Simulation summary

We ran r²SCAN on Ti5Nb3B8C4 (space group R3m) (no spin) and found that its heat of formation is -0.96 eV/atom.
We ran r²SCAN on the hexagonal MoBeN2(20-21) surface (space group P6_3mc) (remark: may be polar) and found that its surface formation energy is 2.54 J m⁻².
We ran r²SCAN on the cubic Al2RuMg(311) surface (space group Fm-3m) and found that its surface formation energy is 1.16 J m⁻².
We ran r²SCAN on the tetragonal Hf5BN4(100) surface (space group I4/m) and found that its surface formation energy is 2.18 J m⁻².
We ran r²SCAN on the triclinic Zn7GeS8H8Cl8(110) surface (space group P1) and found that its surface formation energy is 0.17 J m⁻².
When hexagonal LuCsO2 (space group P6_3/mmc) is calculated with r²SCAN, the mass density is 7.96 g/cm^3, the E_compound − E_competing phases is -4 meV per atom and the cohesive energy (E_coh) is 5.51 eV/atom. Measurements on LuCsO2 (phase not stated) find a density of 7.8 g/cm³.
We ran r²SCAN on hexagonal NiThGe (space group P6_3/mmc) and found that its G-modulus is 43 GPa and its E is 116 GPa.
We ran r2SCAN+rVV10 on tetragonal In3LaTe6 (space group P4/ncc) and found that its magnetic moment per atom is 0.00 μB/atom.
When orthorhombic Mo2Ta2KSi8N16 (space group Amm2) is calculated with r²SCAN, the magnetic moment per atom is 0.00 μB/atom.
We ran r²SCAN on rhombohedral Zr4Mg3N7 (space group R3m) and found that its bulk modulus is 186 GPa.
We ran HSE06 on orthorhombic BeZnO2 (space group Pna2_1) and found that its calculated direct band gap is 4.77 eV.
We ran the study of adsorption in BEEF-vdW (on RPBE's structures) on the D024 Pt3Ti(0001) surface (space group P6_3/mmc) (slab: large) and found that its BEEF-vdW error estimate for E_ads(H) is 0.12 eV, its standard deviation σ_BEEF of the binding energy of adsorbed CO is 0.27 eV and its standard deviation of E_ads(H) − E_ads(CO) over the BEEF-vdW ensemble is 0.17 eV.
When cubic CoFe7N2 (space group Fm-3m) is calculated with r²SCAN, the mass density is 7.31 g/cm^3, the E_compound − E_competing phases is 76 meV per atom, the cohesive energy (E_coh) is 4.74 eV/atom and the density of states at the Fermi energy is 0.67 per eV per atom.
When rhombohedral BiBa2I (space group R-3m) is calculated with HSE06, the magnetic moment per atom is 0.00 μB/atom.
We ran r²SCAN on Heusler MnPd2Ge and found that its weighted surface energy of the Wulff shape is 1.09 J m⁻², its flatness of the equilibrium crystal shape is 1, its elongation of the equilibrium crystal habit is 1 and its formation energy of a 5-nanometer particle is -0.293 eV/atom.
We ran r²SCAN on rhombohedral AlTi2C (space group R-3m) and found that its mean atomic volume is 13.8 Å³ per atom.